Computed values

La6Ni2N [P21/c] was studied in DFT-r2SCAN, where its formation energy equals -0.48 eV/atom.
Ca₃WN₃ [P6₃/m] was studied in DFT-r2SCAN, where its total spin mag. moment incl. SO coupling equals 0.99 μB per formula unit.
Within GW (G₀W₀@r²SCAN), Ba2CaTeO6 [Fm-3m] is found to have a computed bandgap of 5.99 eV.
GeSb₄S₇ [P3̄m1] was studied in r²SCAN+rVV10, where its effective mass of conduction electrons within the a–b plane equals 0.19 mₑ and its electron mass parallel to the c-axis equals 7.3 mₑ.
MnRuRhAl [F4̄3m] was studied in DFT-r2SCAN, where its V/N equals 13.4 Å³ per atom.
Ag₇Au₃In₂ [Cmmm] was studied in DFT-r2SCAN, where its ε1 at 633 nm equals -20 and its imaginary relative permittivity (2nk) at 633 nm equals 7.9.
Within r²SCAN+rVV10, SmSeCl [Pmmn] is found to have a V/N of 29.9 Å³ per atom.
CrMn₂Ir [P4/mmm] was studied in DFT-r2SCAN, where its EFG Vzz (Cr) equals 1.94 ×10²¹ V/m², its EFG asymmetry parameter η at the Cr site equals 0.00, its magnitude of CQ(Cr) equals 7.04 MHz, its highest ν_NQR(Cr) equals 3.52 MHz, its EFG Vzz (Mn) equals 3.95 ×10²¹ V/m² and its EFG asymmetry parameter η at the Mn site equals 0.55.
Sr₅ZnGa₆S₁₅ [Ama2] was studied in DFT-r2SCAN, where its average net Bader charge per Sr atom equals 1.59 e, its average net Bader charge per Zn atom equals 0.97 e, its average net Bader charge per Ga atom equals 1.30 e and its average net Bader charge per S atom equals -1.11 e.
Sm₂GaSbO₇ [Imma] was studied in DFT-r2SCAN, where its electron m* (∥ a) equals 0.36 mₑ, its electron mass parallel to the c-axis equals 0.39 mₑ and its electron effective mass me* along the b direction equals 0.39 mₑ.
Sr₂RhN₂ [I4/mmm] was studied in DFT-r2SCAN, where its V/N equals 19.0 Å³ per atom.
Within r²SCAN+rVV10 shifted to the HSE06 gap, (NH₄)₄P₂O₇ [C2/c] is found to have a zero-frequency electronic refractive index of 1.51, a clamped-ion dielectric permittivity ε(∞) of 2.27, a n(589 nm) of 1.52, a static electronic birefringence of 0.015, a Δn(589 nm) of 0.016 and an Abbe number (νd) of 80. Measurements on it find a refractive index of 1.521 (at 589 nm, greatest principal value).
Within DFT-r2SCAN, scheelite LuNbO4 [I41/a] is found to have a CBM effective mass of 3.10 mₑ.
Zr₇In [Fm3̄m] was studied in DFT-r2SCAN, where its number of electrons in occupied 4d states per Zr atom equals 3.1, its occupied Zr 4d band centre relative to EF equals -1.32 eV, its number of electrons in occupied 5s states per In atom equals 1.1, its occupied In 5s band centre relative to EF equals -6.02 eV, its number of electrons in occupied 5p states per In atom equals 2.6 and its occupied In 5p band centre relative to EF equals -2.03 eV.
anapaite (Ca₂Fe(PO₄)₂·4H₂O) was studied in r²SCAN+U, where its EFG Vzz (P) equals 1.61 ×10²¹ V/m² and its EFG asymmetry parameter η at the P site equals 0.75.
Within DFT-r2SCAN, SrRhPtGe₂ [P4/nmm] (remark: metallic, and in good metals electrons carry most of the heat) is found to have a B/G ratio of 2.37, a longitudinal wave velocity of 4.40 km/s, a transverse sound velocity of 2.29 km/s, an average sound speed v_avg of 2.56 km/s, a T_Debye of 285 K and a κL,min of 0.70 W/m-K.
Sr₃Ca₃Ru₄O₁₄ [P1] was studied in DFT-r2SCAN, where its formation energy equals -2.24 eV/atom.
Within DFT-r2SCAN, Zr₆TiIn [P4/mmm] is found to have a mean Zr Bader volume of 21.8 Å3, a mean Ti Bader volume of 18.0 Å3 and a mean In Bader volume of 29.1 Å3.
CsNdP₄O₁₂ (cesium neodymium tetraphosphate) [P2₁] was studied in DFT-r2SCAN, where its elastic stiffness constant C46 equals 4.3 GPa.
ErAl2Ge2 [P-3m1] was studied in DFT-r2SCAN, where its DOS at EF equals 0.27 per eV per atom.
SmPaSe₄ [C2/m] was studied in DFT-HSE06 (remark: 4f levels left out), where its computed min. direct gap equals 1.94 eV, its computed SOC-corrected band gap equals 1.59 eV and its computed spin-orbit-corrected direct band-gap energy equals 1.75 eV.
C20H16Cu2N4O21V8 [P-1] was studied in DFT-HSE06, where its size of the largest magnetic moment inside any copper atomic sphere equals 0.73 μ_B and its size of the largest magnetic moment inside any vanadium atomic sphere equals 0.64 μ_B.
Within DFT-r2SCAN, CuScSnSeS2 [Cmcm] is found to have an electron m* (∥ a) of 0.42 mₑ, an electron effective mass me* along the b direction of 0.61 mₑ and an electron mass parallel to the c-axis of 0.73 mₑ.
CsEuPSe₄ [P2₁/m] was studied in r²SCAN+rVV10, where its elastic stiffness constant C44 equals 10.8 GPa, its elastic stiffness constant C55 equals 4.4 GPa, its elastic stiffness constant C66 equals 3.0 GPa, its elastic stiffness constant C15 equals -5.6 GPa, its elastic stiffness constant C25 equals 0.2 GPa and its elastic stiffness constant C35 equals 2.4 GPa.